Calculated properties

When an ordered monolayer of the thiol C11H25NS (R-SH → RS* + H*, R = 11-aminoundecyl, H* on a surface anion) on bare m-HfO<sub>2</sub>(-111) surface (4.58 molecules per nm², 2 per cell) is calculated with rev-vdW-DF2 (remark: this kind of calculation missed its lab check; protons moved, so the layer isn't quite the equation's product), the height of the monolayer's topmost atom above that of the uncoated surface, excluding hydrogen atoms is 13.1 Å.
When an O atom (bonded to 1 Ga and 2 Zn; 3.26 Å from the defect) at an O vacancy (charge 0; the missing O was bonded to 1 Ga and 2 Zn; nearest metals Ga at 1.5 Å, Zn at 1.7 Å, Zn at 2.8 Å, In at 3.1 Å and Ga at 3.6 Å) in a-InGaZnO<sub>4</sub> at a low density of 4.75 g/cm³ is calculated with LAK on r2SCAN geometries (remark: such values missed their lab check; a learned potential made the glass), the C_Q (e²qQ/h) of ¹⁷O is 4.39 MHz.
When tetragonal Mg [I4/mmm] (r2SCAN structure) is calculated with PBEsol (remark: in the main functional it relaxed into a higher symmetry; the lattice has imaginary phonons at 295 K in one or more functionals), the areal ballistic conductance for transport normal to the (001) plane is 0.984 ×10¹⁵ S/m², the areal ballistic conductance for transport normal to the (100) plane is 0.983 ×10¹⁵ S/m², the areal ballistic conductance for transport normal to the (110) plane is 0.985 ×10¹⁵ S/m², the areal ballistic conductance for transport normal to the (101) plane is 0.981 ×10¹⁵ S/m² and the areal ballistic conductance for transport normal to the (111) plane is 0.984 ×10¹⁵ S/m².
When initially clean, siloxane-terminated α-quartz SiO<sub>2</sub>(0001) with 7.0 O/nm² replaced by F (2 F per O) (1.44 nm² cell) is calculated with r2SCAN+rVV10 (remark: a rebuilt layer, which a real surface needn't reach; from a provisional projection), the average ICOHP of the intact Si–O back bonds before surface modification (lifted surface Si bonded to 3 added F) is -9.26 eV and the average ICOHP of the intact Si–O back bonds after modification for a lifted surface Si atom bonded to 3 added F is -9.34 eV.
We ran PBEsol + Landauer transport on B at the Σ3 (111)[1-10] symmetric tilt grain boundary in bcc W (interstitial, 1.44 solute atoms per nm²) (remark: the same calculation in r2SCAN missed its lab check on pure metals' clean boundaries; may not be converged) and found that its ΔRA relative to the clean boundary is -0.090 fΩ m², its specific resistance is 1.32 fΩ m², its average probability of electron reflection is 55.1 % and its Landauer conductance per unit area is 0.4169 ×10¹⁵ S/m².
When the gas-phase dissociative electron attachment e⁻ + W(SiMe3)F5 → W(SiMe3)F4 + F⁻ is calculated with r2SCAN-D4//ωB97X-D3(BJ) (remark: not checked against measurements), the thermochemical threshold at 0 K is 1.29 eV.
When Al on the Si site at the (110) twin boundary in MnP-type NiSi (1.47 solute atoms per nm²) is calculated with RPBE (remark: not checked against measurements), the E<sub>seg</sub> (best site, relative to the matching site in bulk NiSi, negative if bound) is -0.29 eV.
When the reaction Ru(EtCp)2 → Ru(EtCp)* + EtCp* (Ru(EtCp)2 = bis(ethylcyclopentadienyl)ruthenium) at a full inhibitor layer of hexanethiol (bound by HexSH → C6H13S* + ½ H2; 6.1 per nm²), less one molecule per cell, on clean (111) surface of copper (1.48 nm² cell, gas at 10 Pa) is calculated with transition-state theory on r2SCAN+rVV10 (remark: not checked against measurements; from a constrained structure, not a true saddle; the inhibitors move aside, over an unknown barrier; with estimated vibrations), the log10 of the forward prefactor in s⁻¹ at 250 °C, with the adsorbed state as the initial state is 13.9 and the base-10 logarithm of the unimolecular rate constant from the adsorbed state in s⁻¹ at 250 °C is -44.1.
We ran r2SCAN+rVV10 on initially bare Si0.5Ge0.5(100), with buckled dimers (p(2×2)), after adsorbing 1.6 HCl per nm² (1.23 nm² cell) (remark: from a provisional projection; one random arrangement of the alloy) and found that its bond-averaged ICOHP before surface treatment for the surviving backbonds to Ge and Si of a surface Si atom to which the treatment attaches 1 Cl is -5.57 eV and its ICOHP_avg of unbroken back bonds to Ge and Si (modified surface, surface Si bonded to 1 added Cl) is -5.16 eV.
We ran rev-vdW-DF2 on CHOH_ad → HCO_ad + H_ad on TiSi<sub>2</sub>(021) (C49 phase, Si termination, axes b > c > a) (remark: not checked against measurements) and found that its ΔE of reaction with adsorbates at infinite separation is -0.65 eV.
When Cl on the O site in C-type Y<sub>2</sub>O<sub>3</sub> is calculated with DD-RSH-CAM (remark: a lower state may be missing; the carriers may be the host's own; a charge may not be stable; a further charge may be stable; this method missed its lab check), the lowest value of q among the stable charge states is -1 e.
We ran DD-PBE0 on O interstitial in amorphous Ga<sub>2</sub>O<sub>3</sub> (at a site where it rests at charge 0 as a peroxide ion, with O bonded to Ga at 1.86 Å, Ga at 2.16 Å, and O bonded to Ga at 1.90 Å, Ga at 2.16 Å, Fermi level at the conduction band minimum, against ½O2) (remark: a learned potential made the glass; not checked against measurements, and a related check on crystals missed; a single hole may be bound too weakly; one site in one model) and found that its formation energy in charge state -1 is -0.34 eV.